{"formula": "Sn2SiGe2", "sg": "Cm", "case": "P substituting for Ge (next to 1 Ge, 1 Si and 2 Sn), 25% P", "xc": "r²SCAN+rVV10", "density of states within about 0.4 eV of the Fermi level [states/eV per atom]": 0.240}
{"formula": "ordered AlP0.6Sb0.4", "sg": "Imm2", "case": "point defect Al_{P} (q = 0) (site 2 of 2), 50-atom cell, chemical potentials of the pure elements", "xc": "AM05", "remark": "doubtful: it includes the strain energy of another functional's geometry", "formation energy [eV]": 3.70}
{"formula": "MnCuGa(10-10)", "sg": "P-62m", "case": "20.1 Å thick", "xc": "r²SCAN+rVV10", "calculated band gap [eV]": 0.00}
{"formula": "NaCuF3(001)", "sg": "Pnma", "case": "10.7 Å thick", "xc": "HSE12s", "remark": "doubtful: it includes the strain energy of another functional's geometry", "surface energy [J/m²]": 0.39}
{"formula": "TaRuRh2", "sg": "P4/mmm", "case": "point defect Rh_{Ta} (q = 0), 32-atom cell, chemical potentials of the pure elements", "xc": "r²SCAN+SOC", "remark": "doubtful: it includes the strain energy of another functional's geometry", "formation energy [eV]": 2.73}
{"formula": "KCN", "sg": "Pmmn", "xc": "r²SCAN+rVV10", "calculated smallest direct gap [eV]": 5.964}
{"formula": "Co3NiP4", "sg": "Pm", "case": "point defect v_{P} (q = 0) (next to 5 Co and 1 Ni), 32-atom cell, chemical potentials of the pure elements", "xc": "HSE06", "remark": "doubtful: it includes the strain energy of another functional's geometry", "formation energy [eV]": 1.06}
{"formula": "Sr3CoC3N3", "sg": "P63/m", "xc": "r2SCAN", "volume [Å³ per atom]": 17.6}
{"formula": "Y2CrMnO6(010)", "sg": "P21/c", "case": "5.6 Å thick", "xc": "HSE06", "remark": "not the ground state", "ionization potential [eV]": 5.72}
{"formula": "Hf3ZrTi2Ag6", "sg": "Cmm2", "xc": "HSE06", "calculated band gap [eV]": 0.00}
{"formula": "SrRhGe2Si", "sg": "I4mm", "case": "point defect v_{Rh} (q = 0), 45-atom cell, chemical potentials of the pure elements", "xc": "r²SCAN+SOC", "remark": "doubtful: it includes the strain energy of another functional's geometry", "formation energy [eV]": 2.50}
{"formula": "Cs2PbSn2Te4(010)", "sg": "C2/m", "case": "6.6 Å thick", "xc": "HSE06", "electron affinity [eV]": 2.86}
{"formula": "BaGa4O7", "sg": "C2/c", "case": "neutral Ga vacancy (site 2 of 2), 24-atom cell", "xc": "N12-SX", "calculated widest gap near the Fermi level [eV]": 1.988, "calculated gap between filled and empty levels [eV]": 1.988, "net spin moment of the cell [μB]": 3, "largest spin moment on one atom [μB]": 0.776}
{"formula": "Sc6O", "sg": "P-31m", "xc": "HSE06", "density of states within about 0.4 eV of the Fermi level [states/eV per atom]": 1.067}
{"formula": "K2SrSnBr6", "sg": "R3", "case": "point defect Te_{Br} (site 2 of 2), dopant: Te, 8.33%", "xc": "PBEsol", "net spin moment of the cell [μB]": 1, "largest spin moment on one atom [μB]": 0.251}
{"formula": "InSn5", "sg": "Cmmm", "xc": "r2SCAN", "volume [Å³ per atom]": 27.2}
{"formula": "C2N2H5Cl", "sg": "Cmc21", "case": "atomically thin sheet, 3-layer slab", "xc": "rVV10", "mean electron effective mass [electron masses]": 5.31}
{"formula": "Te2As2S", "sg": "R-3m", "case": "atomically thin sheet, 2-layer slab", "xc": "r²SCAN+rVV10", "mean electron effective mass [electron masses]": 0.09}
{"formula": "TiSe2(001)", "sg": "Fd-3m", "case": "10.0 Å thick", "xc": "r2SCAN", "electron affinity [eV]": 5.57}
{"formula": "NbMoSi", "sg": "P-62m", "case": "Mn substituting for Mo, 16.7% Mn", "xc": "r2SCAN", "density of states within about 0.4 eV of the Fermi level [states/eV per atom]": 0.371}
{"formula": "HfTiSi", "sg": "P31m", "xc": "LDA", "density of states within about 0.4 eV of the Fermi level [states/eV per atom]": 0.701}
{"formula": "Ag2TeO3", "sg": "P21/c", "xc": "PBEsol", "calculated band gap [eV]": 1.56}
{"formula": "Hf6ZrTi2", "sg": "P6/mmm", "xc": "MACE-MPA-0 (machine-learned potential)", "elastic constant C44 [GPa]": 55.56, "Poisson's ratio (Hill average)": 0.291, "longitudinal speed of sound in a polycrystal [km/s]": 4.345, "transverse speed of sound in a polycrystal [km/s]": 2.359, "elastic Debye temperature [K]": 282.5}
{"formula": "α-Sr2VO4", "sg": "I4/mmm", "case": "point defect Al_{V}, substitution level 1/5", "xc": "r2SCAN", "spin polarisation near the Fermi level [%]": 93.57, "net spin moment of the cell [μB]": 3, "largest spin moment on one atom [μB]": 0.648}
{"formula": "IrIn5", "sg": "I4/mcm", "xc": "r2SCAN", "density of states within about 0.4 eV of the Fermi level [states/eV per atom]": 0.356}
{"formula": "SrPdCuGe2", "sg": "I-4m2", "case": "Sn substituting for Ge, 1 in 10", "xc": "PBEsol", "density of states within about 0.4 eV of the Fermi level [states/eV per atom]": 0.438}
{"formula": "ordered Hf1.5Zr1.5In4", "sg": "Amm2", "xc": "r2SCAN", "formation energy [eV per atom]": -0.19}
{"formula": "AgMnO2(100)", "sg": "C2/m", "case": "10.7 Å thick", "xc": "HSE06", "remark": "not the ground state", "electron affinity [eV]": 3.71}
{"formula": "TiAuAl(100)", "sg": "I4mm", "case": "8.8 Å thick", "xc": "r²SCAN+rVV10", "work function [eV]": 3.91}
{"formula": "YNbN2(100)", "sg": "Pnma", "case": "14.0 Å thick", "xc": "PBEsol", "surface energy [J/m²]": 2.85}
{"formula": "Ca2VO4", "case": "(010)-oriented film, film thickness ~14 Å, plane indexed on the ordered lattice, Pb replacing the outermost Ca atoms", "xc": "HSE06", "largest spin moment on one atom [μB]": 0.854}
{"formula": "LiVSi2O6 pyroxene(001)", "case": "9.9 Å thick", "xc": "HISS", "remark": "doubtful: this k-mesh is coarse for a metal", "electron affinity [eV]": 3.89}